{"compound": "CsTaWO6", "space_group": "Imma, No. 74", "method": "r2SCAN + SOC", "VB spin splitting [meV]": 0.00, "α (VB spin splitting) [eV Å]": 0.00, "conduction-electron spin splitting [meV]": 0.00, "conduction-band spin-splitting constant α [eV Å]": 0.00}
{"compound": "B2 LiPd", "method": "r²SCAN", "Li–Pd nearest-neighbor distance [Å]": 2.56}
{"compound": "MgInSn2", "space_group": "P4/mmm, No. 123", "method": "r²SCAN", "unscreened intraband plasma energy [eV]": 9.06, "smallest principal value of unscreened ħω_p [eV]": 8.13, "lowest plasmon excitation energy [eV]": 12.43, "−Re(ε)/Im(ε) at a wavelength of 633 nm": 1.5, "absorptance averaged over the solar spectrum in the opaque limit [%]": 14, "visible light transmittance of a 10 nm film [%]": 13}
{"compound": "HfNiRu2B", "space_group": "P4/mmm", "method": "r²SCAN", "5d-projected local density of states at the Fermi level per eV per hafnium atom": 0.044, "3d-projected local density of states at the Fermi level per eV per nickel atom": 0.26, "4d-projected local density of states at the Fermi level per eV per ruthenium atom": 0.39, "2p-projected local density of states at the Fermi level per eV per boron atom": 0.031}
{"compound": "KMgAsSe3", "space_group": "P2_1/m, No. 11", "method": "r2SCAN+rVV10", "mh* (∥ b) [mₑ]": 0.32, "valence-band hole effective mass at an angle of 3° to a [mₑ]": 1.8, "valence-band hole effective mass at an angle of 3° to the reciprocal axis c* [mₑ]": 24}
{"compound": "CuZn7", "space_group": "P-6m2, No. 187", "method": "r²SCAN", "density of states at the Fermi level [per eV per atom]": 0.16}
{"compound": "Li2MnH5", "space_group": "Pmn2_1, No. 31", "method": "r²SCAN", "heat of formation [eV per atom]": -0.2}
{"compound": "K3BaCe2O6", "space_group": "C2/m, No. 12", "method": "r2SCAN+U", "spontaneous magnetization [T]": 0.053, "spin polarization at the Fermi level [%]": 100}
{"compound": "CoNiZn2", "space_group": "P4/mmm", "method": "r²SCAN", "reflectance trough wavelength [nm]": 470, "reflectivity at the dip [%]": 43}
{"compound": "CaLa4Y3Te8", "space_group": "R-3m, No. 166", "method": "r2SCAN+rVV10", "resistivity–mean free path product along the worst axis [×10⁻¹⁶ Ω m²]": 19.5}
{"compound": "K3PrTb2Se6", "space_group": "C2/m, No. 12", "method": "r2SCAN+rVV10 shifted to the HSE06 gap", "refractive index n (λ → ∞)": 2.29, "ε∞": 5.23, "n(589 nm)": 2.44, "static electronic birefringence": 0.134, "589 nm birefringence": 0.186, "constringence": 10}
{"compound": "YCoB4", "space_group": "I4/mmm, No. 139", "method": "r²SCAN", "magnetic moment [Bohr magnetons per atom]": 0.0}
{"compound": "IrSbTe", "space_group": "P2_13, No. 198", "method": "r²SCAN", "EFG tensor eigenvalue Vzz for Sb [×10²¹ V/m²]": 33.2, "asymmetry parameter of the electric field gradient at Sb": 0.00, "abs(CQ) for Sb [MHz]": 436, "highest zero-field quadrupole resonance frequency of the Sb nuclei [MHz]": 131, "EFG tensor eigenvalue Vzz for Te [×10²¹ V/m²]": 6.64, "asymmetry parameter of the electric field gradient at Te": 0.00}
{"compound": "LiMnPuO6", "space_group": "P-31c", "method": "HSE06", "calculated bandgap [eV]": 2.5}
{"compound": "Ba2CuZnO4", "space_group": "P4/mmm, No. 123", "method": "r²SCAN", "CBM effective mass [mₑ]": 0.94}
{"compound": "MgTiAu6", "space_group": "C2/m, No. 12", "method": "r²SCAN", "abs(CQ) for Ti [MHz]": 10.5, "highest zero-field quadrupole resonance frequency of the Ti nuclei [MHz]": 2.16}
{"compound": "Cs2LiCr(CN)6", "space_group": "P2_1/c, No. 14", "method": "r²SCAN", "mean atomic spin moment of chromium including its induced spin density [μ_B]": 3}
{"compound": "KTl2SbCl6", "space_group": "R3", "method": "HSE06", "calculated bandgap [eV]": 3.9}
{"compound": "Mg4In2N", "space_group": "I4_1/amd, No. 141", "method": "r²SCAN", "reflectivity at 450 nm [%]": 64, "reflectivity at 550 nm [%]": 58, "reflectivity at 633 nm [%]": 51, "reflectivity at 650 nm [%]": 51}
{"compound": "Ti2Mn3Si", "space_group": "P63/mmc", "method": "r²SCAN", "mean Bader effective charge QB of Ti [e]": 1.26, "mean Bader effective charge QB of Mn [e]": -0.49, "mean Bader effective charge QB of Si [e]": -1.06}
{"compound": "Ca2FeO4", "space_group": "I4/mmm, No. 139", "method": "r2SCAN+U", "avg. Bader vol. (Ca) [Å3]": 11.8, "avg. Bader vol. (Fe) [Å3]": 6.4, "avg. Bader vol. (O) [Å3]": 13.3}
{"compound": "Rb2NaVOF5", "space_group": "I4mm, No. 107", "method": "r2SCAN+U", "abs(CQ) for Na [MHz]": 0.402, "highest zero-field quadrupole resonance frequency of the Na nuclei [MHz]": 0.201, "EFG tensor eigenvalue Vzz for V [×10²¹ V/m²]": 0.61, "asymmetry parameter of the electric field gradient at V": 0.00, "abs(CQ) for V [MHz]": 0.765, "highest zero-field quadrupole resonance frequency of the V nuclei [MHz]": 0.164}
{"compound": "CsCo2ScCl8", "space_group": "C2/m", "method": "r2SCAN+U+rVV10 shifted to the HSE06 gap", "refractive index nb at 589 nm": 1.76, "refractive index at 589 nm for light polarized at 39° to a": 1.77, "principal refractive index at 589 nm (axis inclined 28° to c)": 1.80}
{"compound": "Mg2InGa3", "space_group": "C2/c, No. 15", "method": "r²SCAN", "5s-projected local density of states at the Fermi level per eV per indium atom": 0.12, "5p-projected local density of states at the Fermi level per eV per indium atom": 0.37, "4s-projected local density of states at the Fermi level per eV per gallium atom": 0.12, "4p-projected local density of states at the Fermi level per eV per gallium atom": 0.38}